First-principles data

r2SCAN meta-GGA predicts that titanium platinum nickel silicide (Ti₂PtNiSi₂) [Pmn2₁] has a lattice parameter a of 3.717 Å, a length of lattice vector b of 6.240 Å, a c of 7.193 Å, a D_calc of 8.075 g/cc, an avg. NN distance rNN of 2.432 Å and a shortest interatomic distance d_min of 2.347 Å.
DFT (PBE) predicts that P substituting for C (site 1 of 6) in MoSi2C3 [P3m1] (1 in 24) has an energy of substitution of -0.7 eV.
DFT (PBE) predicts that a neutral Cu-site vacancy in Ba₂LaCu₂TaO₈ [P4/mmm] (relative to the pure elements, supercell of 28 atoms) (remark: doubtful: it includes the strain energy of another functional's geometry) has a defect formation energy of 1.5 eV.
LAK gives an atomically thin sheet of zirconium molybdenum oxide (ZrMo₂O₈) an E_vac − E_CBM of 5.5 eV.
DFT-LDA predicts that the (112̄0) surface plane of strontium calcium fluoride (Sr₂CaF₆) [P3̄m1] (7.9 Å thick film) has an avg. NN distance rNN of 2.318 Å, a film thickness t from the outermost nuclear positions of 6.011 Å and a shortest interatomic distance d_min of 2.213 Å.
r2SCAN meta-GGA predicts that an atomically thin sheet of hafnium titanium tin sulfide (Hf₂TiSnS₈) [Cm] (1L) (remark: doubtful: it includes the strain energy of another functional's geometry) has a ΔEf of -1.4 eV/atom.
DFT (PBE) gives Ga3Al2P2As3 [R3m] a V/N of 22 Å³ per atom.
PBEsol+D3(BJ) gives a sheet of BiBr3 [C2/m] (2 layers) a VBM depth below vacuum of 7.1 eV.
r2SCAN meta-GGA predicts that an atomically thin sheet of GeSSe (biaxially strained in-plane by -1%) (remark: doubtful) has a VBM depth below vacuum of 5.8 eV.
DFT (PBEsol) predicts that an In dopant on a Si site (site 2 of 4) in ordered Si₁.₅Ge₀.₅C [Pmm2] (sublattice concentration 1/12) has an energy of substitution of 0.1 eV.
DFT (PBEsol) predicts that an atomically thin sheet of cadmium titanium chloride (CdTiCl₆) has an E_vac − E_CBM of 5.7 eV.
SevenNet-0 (machine-learned potential) predicts that CdZn₅S₅O [P3m1] has a V/N of 20 Å³ per atom.